{"formula": "Pt₄NiPd₃Au₄Ga₄", "sg": "I4mm", "xc": "PBEsol", "longitudinal speed of sound in a polycrystal [km/s]": 4.126, "transverse speed of sound in a polycrystal [km/s]": 1.830, "elastic Debye temperature [K]": 250.4}
{"formula": "Al2B4As3PSb2", "sg": "Cm", "xc": "PET-OMAD-S (machine-learned potential)", "longitudinal speed of sound in a polycrystal [km/s]": 6.022, "transverse speed of sound in a polycrystal [km/s]": 3.490, "elastic Debye temperature [K]": 442.6}
{"formula": "Pd₂Pt₂SiGe", "sg": "Imma", "xc": "r2SCAN", "longitudinal speed of sound in a polycrystal [km/s]": 4.168, "transverse speed of sound in a polycrystal [km/s]": 1.567, "elastic Debye temperature [K]": 212.4}
{"formula": "Ti₄Pt₂Si₃Ge", "sg": "Amm2", "xc": "PBEsol", "longitudinal speed of sound in a polycrystal [km/s]": 6.100, "transverse speed of sound in a polycrystal [km/s]": 3.454, "elastic Debye temperature [K]": 466.7}
{"formula": "Ba₂ZnIn", "sg": "I4/mmm", "xc": "MACE-MPA-0 (machine-learned potential)", "longitudinal speed of sound in a polycrystal [km/s]": 3.073, "transverse speed of sound in a polycrystal [km/s]": 1.813, "elastic Debye temperature [K]": 179.7}
{"formula": "In₆Ga₂PtO₈", "sg": "Fm-3m", "xc": "PBEsol", "longitudinal speed of sound in a polycrystal [km/s]": 5.274, "transverse speed of sound in a polycrystal [km/s]": 2.688, "elastic Debye temperature [K]": 365.2}
{"formula": "TiMnCoGe", "sg": "F-43m", "xc": "PBEsol", "longitudinal speed of sound in a polycrystal [km/s]": 6.775, "transverse speed of sound in a polycrystal [km/s]": 3.803, "elastic Debye temperature [K]": 551.6}
{"formula": "RuRh₂Co", "sg": "P4/mmm", "xc": "PBEsol", "longitudinal speed of sound in a polycrystal [km/s]": 6.518, "transverse speed of sound in a polycrystal [km/s]": 3.778, "elastic Debye temperature [K]": 533.9}
{"formula": "AlIn₂As₃", "sg": "Cmc2₁", "xc": "HSE06", "longitudinal speed of sound in a polycrystal [km/s]": 4.640, "transverse speed of sound in a polycrystal [km/s]": 2.584, "elastic Debye temperature [K]": 287.6}
{"formula": "K₄ICl₃", "sg": "Pm-3m", "xc": "PBEsol", "longitudinal speed of sound in a polycrystal [km/s]": 3.393, "transverse speed of sound in a polycrystal [km/s]": 1.892, "elastic Debye temperature [K]": 193.0}
{"formula": "RuRhZnSn", "sg": "F-43m", "xc": "PET-OMAD-S (machine-learned potential)", "longitudinal speed of sound in a polycrystal [km/s]": 5.239, "transverse speed of sound in a polycrystal [km/s]": 2.796, "elastic Debye temperature [K]": 380.0}
{"formula": "silver tetracyanoborate (AgBC₄N₄)", "sg": "P-43m", "xc": "HSE06", "longitudinal speed of sound in a polycrystal [km/s]": 4.489}
{"formula": "In₂Al₃GaAs₄Sb₂", "sg": "P1", "xc": "PET-OMAD-S (machine-learned potential)", "longitudinal speed of sound in a polycrystal [km/s]": 4.406, "transverse speed of sound in a polycrystal [km/s]": 2.430, "elastic Debye temperature [K]": 270.6}
{"formula": "Ga₂AlB₂P₅", "sg": "Cm", "xc": "PET-OMat-S (machine-learned potential)", "longitudinal speed of sound in a polycrystal [km/s]": 7.539, "transverse speed of sound in a polycrystal [km/s]": 4.500, "elastic Debye temperature [K]": 579.1}
{"formula": "InAl₂Ga₃PAs₅", "sg": "Cm", "xc": "PET-OMat-S (machine-learned potential)", "longitudinal speed of sound in a polycrystal [km/s]": 4.966, "transverse speed of sound in a polycrystal [km/s]": 2.870, "elastic Debye temperature [K]": 328.3}
{"formula": "MnPt₃Cu", "sg": "Cmcm", "xc": "PBEsol", "remark": "not the ground state", "longitudinal speed of sound in a polycrystal [km/s]": 4.471, "transverse speed of sound in a polycrystal [km/s]": 2.244, "elastic Debye temperature [K]": 312.1}
{"formula": "Zr₄Co₃NiBi₄", "sg": "P-43m", "xc": "PBEsol", "longitudinal speed of sound in a polycrystal [km/s]": 4.617, "transverse speed of sound in a polycrystal [km/s]": 2.536, "elastic Debye temperature [K]": 313.3}
{"formula": "Cr₄AlTe₈", "sg": "F-43m", "xc": "MACE-MPA-0 (machine-learned potential)", "longitudinal speed of sound in a polycrystal [km/s]": 3.170, "transverse speed of sound in a polycrystal [km/s]": 1.716, "elastic Debye temperature [K]": 187.6}
{"formula": "Pb₃ZnSTe₂Se", "sg": "Pm", "xc": "PBEsol", "longitudinal speed of sound in a polycrystal [km/s]": 2.670, "transverse speed of sound in a polycrystal [km/s]": 1.455, "elastic Debye temperature [K]": 156.4}
{"formula": "Y10CdAg", "sg": "I4/mmm", "xc": "PBEsol", "longitudinal speed of sound in a polycrystal [km/s]": 3.869, "transverse speed of sound in a polycrystal [km/s]": 2.170, "elastic Debye temperature [K]": 234.8}
{"formula": "Hf2Pt12AlGa", "sg": "I4/mmm", "xc": "PBEsol", "longitudinal speed of sound in a polycrystal [km/s]": 4.479, "transverse speed of sound in a polycrystal [km/s]": 2.262, "elastic Debye temperature [K]": 304.5}
{"formula": "antiperovskite Sr₃NSb", "xc": "PET-MAD-S 1.6 (machine-learned potential)", "longitudinal speed of sound in a polycrystal [km/s]": 4.617, "transverse speed of sound in a polycrystal [km/s]": 2.828, "elastic Debye temperature [K]": 307.0}
{"formula": "Sc₂MnRh₃", "sg": "Cmmm", "xc": "PBEsol", "longitudinal speed of sound in a polycrystal [km/s]": 5.561, "transverse speed of sound in a polycrystal [km/s]": 2.861, "elastic Debye temperature [K]": 385.2}
{"formula": "Sr₂MnReSi₂", "sg": "P-4m2", "xc": "PBEsol", "longitudinal speed of sound in a polycrystal [km/s]": 3.126, "transverse speed of sound in a polycrystal [km/s]": 2.004, "elastic Debye temperature [K]": 229.3}